Calculated properties

CsS2Sc [R-3m] by B3LYP → calculated lowest direct bandgap 3.849 eV
Cu2HgGeSSe3 [Cm] by r2SCAN+SOC → volume 22.3 Å3/atom